crystal & method & adsorption energy difference between the foot of the step and the terrace (step minus terrace, negative if the step is favored) [eV] \\
\hline
one Mn adatom at the triangular-microfaceted B step of the Cu(111) surface & r²SCAN+rVV10 & -0.699 \\